Computed values

When ZnO:Ca (8.33 cat%), layered hexagonal structure with the layers fixed flat (on a wurtzite-phase (0001) template at -2% epitaxial strain, single quasirandom Zn44Ca4O48 supercell) is calculated with LDA (remark: not checked against measurements), the ΔE relative to the wurtzite film is 320.4 meV per formula unit.